- Si(100)-(2×1):H with one H per dimer atom, reaction MoOF4 → MoOF4* (in which the surface's Si-H bond parts), 1.18 nm² periodic slab model: r2SCAN+rVV10 (remark: its electronic state is in doubt) lower bound on the saddle-point imaginary frequency 25 cm⁻¹
- bare (0001) face of cobalt, reaction Mo(C6H6)2 → Mo(C6H6)* + C6H6*, 0.84 nm² periodic slab model: r2SCAN+rVV10 (remark: this method missed its lab check on barriers; a higher saddle may lie on the way; a structure isn't fully relaxed; crowded by its periodic images; the saddle covers only part of the step) transition-state energy relative to the separated reactants -1.38 eV
- OH-terminated α-Al₂O₃(0001) with a bridging-OH coverage of 15.3 per nm², reaction O-H* + Hf(OMe)4 → O-Hf(OMe)3* + MeOH (first ligand exchange), 1.37 nm² simulation cell: HSE06-D3(BJ)//r2SCAN+rVV10 (remark: r2SCAN+rVV10 missed its lab check on barriers) ΔE‡ (from the adsorbed state) 0.32 eV, transition-state energy relative to the separated reactants -1.70 eV, Ea,rev (from adsorbed products) 0.64 eV, max(Ej − Ei) over all states i and later states j of the reaction path, including the desorbed state 0.64 eV
- gaseous Al(Me-amd)(CH3)2, 10 Pa in 100 Pa of N2, Me-amd: N,N'-dimethylacetamidinate: unimolecular rate theory on ωB97M(2)//PBE0-D3(BJ) (remark: the same calculation in ωB97M-V missed its lab check on main-group rates) upper-limit log10 k_tot (k_tot in s⁻¹), single-step unimolecular dissociation, all channels, 100 °C -22.3, upper-limit log10 k_tot (k_tot in s⁻¹), single-step unimolecular dissociation, all channels, 200 °C -14.5, upper-limit log10 k_tot (k_tot in s⁻¹), single-step unimolecular dissociation, all channels, 300 °C -8.9, upper-limit log10 k_tot (k_tot in s⁻¹), single-step unimolecular dissociation, all channels, 400 °C -4.7, temperature where the upper bound to the summed rate of one-step unimolecular decomposition pathways equals 0.01 s⁻¹ 485 °C
- Ta(110) with one top-layer Ta atom replaced by S, S shifts off the site during geometry optimization: rev-vdW-DF2 (remark: this method missed its lab check on pure metals) substitutional formation energy E_f (μ_S from gaseous H₂S minus H₂, μ_Ta from bulk solid Ta) -2.08 eV, segregation energy E_seg with respect to the same type of site at a depth of 4.6 Å (negative if this site is favoured) -2.08 eV
- Ga–Ba pair (neutral atoms, isolated), lowest state found, E_int/Vnn, with Vnn the nuclear repulsion energy: scalar-relativistic r2SCAN (remark: not checked against measurements) screening function at r = 0.7 Å 0.0227, screening function at r = 0.8 Å 0.0156, screening function at r = 0.9 Å 0.0107, screening function at r = 1 Å 0.00757, screening function at r = 1.1 Å 0.00549, screening function at r = 1.2 Å 0.00405
- rocksalt MgO, Cl on the O site, net charge +1 per defect, number density 1 x 10^20/cm^3, scattering by free charge carriers excluded: PBEsol (partly with r2SCAN force constants) + T-matrix and Boltzmann transport (remark: the same calculation in r2SCAN missed its lab check on dopants that give free carriers; the defect's scattering is probably a little low) kL (T = 300 K, boundary scattering length 20 nm) 16.4 W m⁻¹ K⁻¹, kL (T = 300 K, boundary scattering length 100 nm) 25.8 W m⁻¹ K⁻¹, kL (T = 300 K, boundary scattering length 1000 nm) 34.9 W m⁻¹ K⁻¹
- Mg2Rh (space group I4/mmm): r²SCAN (remark: not checked against measurements) e-ph coupling constant 0.165, λtr (∥ a) 0.162, transport EPC constant λtr (c axis) 0.179, logarithmic mean phonon energy, ω_log 16.5 meV
- MoSi₂ (space group I4/mmm), freestanding 1.17 nm thick membrane with (001) surface orientation, made, atomic layers: 9, termination: Si on Mo (both surfaces), as-cut outer layer spacing: 1.29 Å, adsorbate: F (ordered, top surface), coverage: 9.7 atoms/nm², temperature: 300 K, current direction: [010]: r²SCAN (remark: not checked against measurements) ballistic electrical conductance per unit transverse length 5.27 G₀/nm, specific ballistic conductance Gb/A 0.348 ×10¹⁵ S/m², (G_bal/A)/(G_bal/A)_bulk 3.21, CRTA conductivity divided by the bulk value at identical τ 2.45, G_bal/G_bal,clean along the same crystal direction 1.55
- reaction RhCp(CO)2* → Rh(cyclo[CCHCHCHCH])(CO)2* + H* on Rh(111) precovered with 1.3 (Cp) per nm², periodic surface cell of 1.57 square nanometres: harmonic transition-state theory on RPBE//rev-vdW-DF2 (remark: the barrier may be too high, as the path starts above the reactants' lowest state; may be too fast, as any rise to the separated fragments isn't counted) log₁₀ of the reaction probability per gas-surface collision at 300 °C, without blocking by the layer -3.5
- a single Ti adatom on W(110): transition-state theory on PBEsol with r2SCAN+rVV10's prefactor (remark: the same calculation in r2SCAN+rVV10 missed its lab check on barriers) site-to-site jump frequency per path along the easiest direction at 25 °C 24000 s⁻¹, site-to-site jump frequency per path along the easiest direction at 100 °C 1e+06 s⁻¹, site-to-site jump frequency per path along the easiest direction at 250 °C 7.4e+07 s⁻¹, site-to-site jump frequency per path along the easiest direction at 400 °C 7.9e+08 s⁻¹
- Si-C bond breaking by HF in the water-solvated SiF₃-CH₃ cluster model of a low-permittivity organosilicate, associative attack at 1 molar etchant, with 3 more water molecules included explicitly: ωB97M-V/SMD//B3LYP-D4 (remark: this method missed its lab check) Gibbs free energy barrier at 25 °C (largest rise from the reactants or any preceding minimum) 141.5 kJ/mol, log₁₀(k_TST/s⁻¹) per bond (25 °C, [etchant] = 1 M) -12.0, Eyring log(k2/M⁻¹ s⁻¹) per bond at 25 °C and infinite dilution -12.0